At the DFT-r2SCAN level, the nickel iron tungsten nitride NiFe2WN4 (space group I-42m) shows a magnetic moment per atom of 0.00 μ_B/atom. According to DFT-r2SCAN, CaEuC2O6 (space group P2_1/m) (remark: the magnetic order is undecided) has a magnetic moment per atom of 0.70 μ_B/atom. According to r2SCAN+U, the indium vanadium fluoride In4VF7 (space group Cm) has a calculated minimum vertical gap between the valence and conduction bands of 1.01 eV. At the r2SCAN+rVV10 level, the lithium manganese telluride Li2Mn3Te4 (space group I-42m) shows a ρ of 4.46 g cm⁻³, an energy above the convex hull of competing phases of 15 meV per atom and a cohesion energy of 3.38 eV atom⁻¹. At the DFT-r2SCAN level, the calcium manganese cobalt boride CaMn3CoB (space group P6/mmm) shows a ρ of 5.21 g cm⁻³, a cohesion energy of 3.80 eV atom⁻¹ and a N(EF) of 0.362 per eV per atom. According to DFT-PBE, Li2N3Br (space group P-4m2) has a magnetic moment per atom of 0.00 μ_B/atom. According to r2SCAN+rVV10, Zr2Te4O11Cl2 (space group P-1) has a magnetic moment per atom of 0.00 μ_B/atom. At the DFT-r2SCAN level, the potassium yttrium manganese oxide KYMn2O6 (space group P4/mmm) shows a ρ of 5.26 g cm⁻³, an energy above the convex hull of competing phases of 71 meV per atom and a cohesion energy of 5.30 eV atom⁻¹. According to PBE0, the radium hafnium fluoride RaHfF6 (space group R-3) has a magnetic moment per atom of 0.00 μ_B/atom. At the AFQMC on cohesion (against r2SCAN) level, SiB2O5 (space group C2) shows a change in cohesive energy on going from DFT to auxiliary-field QMC of -0.07 eV atom⁻¹. According to vdW-DF-cx, the sodium samarium sulfide NaSmS2 (space group R-3m) (remark: 4f moments left out) has a magnetic moment per atom of 0.00 μ_B/atom. According to DFT-r2SCAN, the potassium nickel cobalt telluride KNiCoTe2 (space group I-4m2) has a ρ of 5.61 g cm⁻³, an energy above the convex hull of competing phases of 84 meV per atom, a cohesion energy of 3.36 eV atom⁻¹ and a N(EF) of 0.45 per eV per atom. At the DFT-PBE level, the mercury gold iodide HgAu2I4 (space group I4_1/a) shows a calculated minimum vertical gap between the valence and conduction bands of 2.26 eV. At the r2SCAN+U level, the lithium silver iron fluoride LiAg2FeF6 (space group Fm-3m) shows a ρ of 5.52 g cm⁻³ and an energy above the convex hull of competing phases of 15 meV per atom. As measured, NbN (phase not stated) has a band gap of 0 eV (a metal, no gap). At the DFT-HSE06 level, WC-type NbN (space group P-6m2) shows a calculated VBM–CBM gap of 0.00 eV. According to DFT-r2SCAN, TaCuGa (space group Cmcm) has a magnetic moment per atom of 0.00 μ_B/atom. According to r2SCAN+rVV10, the copper beryllium sulfide CuBe3S4 (space group Pmm2) has a magnetic moment per atom of 0.00 μ_B/atom. According to DFT-r2SCAN, the sodium magnesium niobium oxide Na3MgNbO5 (space group P1) has a magnetic moment per atom of 0.00 μ_B/atom. According to r2SCAN+U, manganese(II) sulfate (MnSO4) (space group I4_1/amd) has a magnetic moment per atom of 0.00 μ_B/atom. In experiments on Li3Sb (P63/mmc), the band gap is 1.0 eV (α, Na3As type, thermal gap, approximate). At the DFT-HSE06 level, hexagonal lithium antimonide (space group P6_3/mmc) shows a calculated VBM–CBM gap of 0.95 eV. At the DFT-HSE06 level, potassium disulfate (K2S2O7) (space group P1) shows a calculated VBM–CBM gap of 7.28 eV. At the DFT-PBE level, AgF4 (space group Cmc21) shows a magnetic moment per atom of 0.00 μ_B/atom. According to r2SCAN+U, YCoO3 (space group Pnma) has a compression modulus of 219 GPa. At the DFT-r2SCAN level, the gadolinium scandium beryllium silicide GdScBe2Si2 (space group P-6m2) shows a ΔHf of -0.64 eV atom⁻¹.